First-principles data

crystal & system & functional & remark & unit-cell dimension a [Å] & cell parameter c [Å] \\
\hline
layered hexagonal (held flat) Al0.67Sc0.33N with Ca on 4.17% of the cation sites and Hf on 4.17% of the cation sites & stress-free, one quasi-random Al28Sc16Hf2Ca2N48 cell & PBEsol & not checked against measurements & 3.484 & 4.317 \\